DFT results

DFT (PBEsol) gives CrMn2Al in P4/mmm a volume of 11.3 Å³/atom.
DFT (PBEsol) gives a neutral Ag vacancy (VAg) in AgYCaS₃ in P2₁/m (24-atom cell, from the pure elements) a formation energy of 0.67 eV.
DFT-LDA predicts that the (100) facet of NiIr₂La₂ in Immm (8.5 Å film) (remark: doubtful: it includes the strain energy of another functional's geometry) has a surface energy of 1.52 J/m2.
DFT (PBEsol) predicts that a Cl-for-S substitution (ClS) (site 2 of 2) in Cd₈S₂Se₅Te in Cm (1 in 4) has a computed gap between filled and empty levels of 0.000 eV.